Calculated properties

InNiCu2Sn8 (I4/mmm) was studied in MACE-MPA-0 (machine-learned potential), where its formation enthalpy equals 0.03 eV atom⁻¹.

ordered Y2P0.5As0.5Bi (No. 10) was studied in PBEsol, where its Debye temperature from elastic constants equals 269.5 K.

the Ta-Zn-Al compound Ta2ZnAl (No. 139) was studied in PBEsol (remark: doubtful), where its mean Fermi speed equals 4.837 10⁵ m/s.

half-Heusler RhScTe was studied in PBEsol, where its VRH Poisson's ratio equals 0.316, its longitudinal sound speed in the polycrystalline material equals 5.089 km/s, its transverse wave speed cT in a polycrystalline solid equals 2.642 km/s and its Debye temperature from elastic constants equals 323.0 K.

full-Heusler AuBa2Sb was studied in HISS+SOC, where its calculated smallest valence-to-conduction band gap at the same k-point equals 1.195 eV.

Within TASK, the Sc-Co-Au compound Sc3CoAu2 (No. 123) is found to have a magnetic moment per atom of 0.07 μB/atom.

Within HSE06, ThNBr (No. 129) (-1.5% biaxial strain in (001), no Poisson relaxation) (remark: doubtful: it relaxed to a cell whose proportions differ from the given one's by over 8%) is found to have a calculated Eg of 3.71 eV.

the Nb-Ta-Mo compound Nb3Ta2Mo (No. 38) was studied in PBEsol+DMFT, where its largest paramagnetic-state d-shell local moment at long times equals 0.132 Bohr magnetons, its largest unscreened (instantaneous) d-shell local moment equals 1.745 Bohr magnetons and its mass enhancement m*/m equals 1.076.

ordered In0.5Ga0.5N (No. 166) was studied in PET-OMat-S (machine-learned potential), where its lowest optical phonon frequency at Γ (imaginary shown as negative) equals 117.9 cm-1.

Within r2SCAN, the lithium hafnium iridium germanide LiHfIrGe (No. 216) (+4.5% shear, axes [001] and [110]) is found to have a lowest optical phonon frequency at Γ (imaginary shown as negative) of 147.5 cm-1, an average high-frequency dielectric constant of 15.62 and a polarization-averaged long-wavelength refractive index of 3.953.

the Ba-Ca-Sn-Bi compound BaCaSnBi (No. 47) was studied in HSE06, where its cell volume per atom equals 33.8 Å³ per atom.

Within PBEsol, the scandium aluminum nitride ScAl2N3 (No. 44) is found to have a total (electronic + ionic) dielectric constant of 10.5.

Within PBEsol, Ca2Sr6N4Se (No. 160) (+1.6% equibiaxial strain in (0001)) is found to have a cell volume per atom of 26.5 Å³ per atom.

ScGe2BiSe5 (No. 156) was studied in HSE12s, where its calculated Eg equals 0.00 eV.

Within v2-sregTM, the francium copper chloride Fr2CuCl5 (No. 123) is found to have a magnetic moment per atom of 0.09 μB/atom.

Within PET-MAD-S 1.6 (machine-learned potential), the cesium titanium selenide Cs2TiSe3 (No. 63) (-1% equibiaxial strain in (010)) (remark: without LO-TO splitting) is found to have a highest phonon wavenumber at q = 0 (without LO–TO splitting) of 348 cm-1.